DFT results

Task: estimate the PET-MAD-S 1.6 (machine-learned potential) result for Mg3BeH4F4 [C2] (remark: doubtful: the cell is unstable against strain in DFT).
Answer: bulk modulus B 6 GPa

Q: What does DFT-PBEsol give for Mo6GaSi [Pm-3]?
A: The bulk modulus B is 258 GPa.